When intermetallic Au3Hg2 [C2/m] is calculated with PBEsol, the average distance from the Hg site to its 12 nearest neighbors is 2.973 angstrom.